According to r2SCAN meta-GGA, the (01-12) surface of Na2Ba3Sr3Ca2B6N12 in R-3m has an ionization potential of 2.81 eV.

According to r2SCAN meta-GGA, Ni2In2O7(110) in Fd-3m, no. 227 (no spin) has an ionization potential of 6.58 eV.

At the r²SCAN+rVV10 level, Tl2CuVSe4(100) in P2/c, no. 13 shows an ionization potential of 4.67 eV.

At the r²SCAN+U+rVV10 level, the (10-1) face of Fe(NO3)2 (iron(II) nitrate) in P2_1/c, no. 14 shows an ionization potential of 6.98 eV.

According to r²SCAN+rVV10, the (01-12) surface of KSc2AsS2 in P-3m1 has an ionization potential of 4.10 eV.

According to r2SCAN meta-GGA, the (110) surface of α-Mg2P2O7 in P21/c has an ionization potential of 7.57 eV.

According to r²SCAN+rVV10, GdIn7Se20(20-1) in P2_1, no. 4 has an ionization potential of 5.57 eV.

At the DFT (PBEsol) level, Y3BiO3(31-2) in C2/m, no. 12 shows an ionization potential of 3.91 eV.

At the r²SCAN+rVV10 level, In4SbAsP2(010) in Pc, no. 7 shows an ionization potential of 5.03 eV.

At the r²SCAN+rVV10 level, BeSb2(11-1) in C2/c, no. 15 shows an ionization potential of 4.61 eV.

At the r²SCAN+rVV10 level, ScGeSe3(0001) in R-3, no. 148 shows an ionization potential of 6.38 eV.

At the r2SCAN meta-GGA level, LiYSnWO6(001) in P2_1, no. 4 shows an ionization potential of 5.18 eV.

According to r2SCAN meta-GGA, Ba2HfZrN4(001) in Pmma, no. 51 has an ionization potential of 2.09 eV.

At the r²SCAN+rVV10 level, ZnBe2S3(100) in Cmc2_1, no. 36 shows an ionization potential of 6.88 eV.

According to r²SCAN+rVV10, Cs2(N3)I(100) in I4/mmm, no. 139 has an ionization potential of 4.94 eV.

According to r2SCAN meta-GGA, AcTaO4(110) in P2_1/c, no. 14 has an ionization potential of 7.05 eV.